Simulation summary

[r²SCAN] half-Heusler YPtSb: ε(0) = 19
[r²SCAN] YAlSe₃ (C2/m, #12): ε(0) = 13
[r²SCAN] CaMg₂N₂ (P-3m1, #164): ε(0) = 16
[r²SCAN] NaVMoO₆ (P2₁/m, #11): ε(0) = 13
[r²SCAN] HgAs₂O₆ (P-31m, #162): ε(0) = 13
[r²SCAN] NaLi5Sb2 (R3m): ε(0) = 30
[r2SCAN+rVV10] YB₃O₆ (Pbcn, #60): ε(0) = 8
[r²SCAN] Rb₂Ca₂Si₃O₉ (Pc, #7): ε(0) = 7
[r²SCAN] Hf(CN2)2 (Pbcn): ε(0) = 12
[r2SCAN+D4] LiCd₂BrCl₄ (P-3m1, #164): ε(0) = 6
[HSE06+D3] AsTeI (R3m, #160): ε(0) = 38
[r2SCAN+rVV10] NaSn4(PO4)3 (R3c): ε(0) = 8
[r2SCAN+D4] ordered LiI₀.₅Br₀.₅ (P4mm, #99): ε(0) = 6
[r2SCAN+rVV10] K₂SnSi₂O₇ (R-3, #148): ε(0) = 8
[r²SCAN] cinnabar HgTe (P3121): ε(0) = 29 [lab value: HgTe (zincblende, F-43m): static permittivity = 20.8]
[r²SCAN] Cs₂Na₃(CN₂)₂(N₃) (Fmm2, #42): ε(0) = 9
[r2SCAN+rVV10] ScC2O3 (C2/m): ε(0) = 10
[r2SCAN+rVV10] Cs2NaYCl6 (Fm-3m): ε(0) = 7
[r2SCAN+rVV10] Li₅Ca₄MgAs₅ (R3m, #160): ε(0) = 19
[r2SCAN+rVV10] K₂Na₂Se₃S₃ (P1, #1): ε(0) = 9
[r2SCAN+rVV10] Pr2SiO4(CN2) (P-1): ε(0) = 12
[r²SCAN] Sc₂Cr₃O₁₂ (R-3, #148): ε(0) = 11
[r²SCAN] Li₃(N₃)Cl₂ (C2/m, #12): ε(0) = 10
[r²SCAN] CuAlBr4 (P-42c): ε(0) = 5
[r2SCAN+rVV10] Cs₂AsCl₅ (I4mm, #107): ε(0) = 7
[HSE] CsBiTa₂O₇ (Pmc2₁, #26): ε(0) = 19
[r²SCAN] scheelite-type SmAsO₄: ε(0) = 12
[r2SCAN+rVV10] Cs₂SiAs₂ (Ibam, #72): ε(0) = 9
[PBE+D3] BeBrCl (C2/m, #12): ε(0) = 4
[r2SCAN+rVV10] leucite (KAlSi₂O₆) (I4₁/a, #88): ε(0) = 6 [lab value: static permittivity = 6.8 (leucite)]
[r²SCAN] Ba3Te2O9 (P63/mmc): ε(0) = 16
[r2SCAN+rVV10] TlLu₂CuTe₄ (R3m, #160): ε(0) = 18